Calculations on tetragonal Li2HI [P4/mmm, #123] with LDA (remark: doubtful: the cell and its end members may not have kept one structure) yield an energy of mixing from LiH and LiI in the Fm-3m structure of 310.4 meV/atom.